Computed values

## monoclinic rubidium thallium oxide RbTlO [C2/m]
r²SCAN+rVV10 results
volume: 24.8 Å³/atom

## tetragonal cesium calcium bromide Cs2CaBr4 [I4/mmm]
r²SCAN+rVV10 results
volume: 40.3 Å³/atom

## KAg3S2 [Fd-3m]
DFT-r2SCAN results
volume: 23.4 Å³/atom

## tetragonal SrMg2Zn2 intermetallic [I4/mmm]
DFT-PBEsol results
volume: 23.4 Å³/atom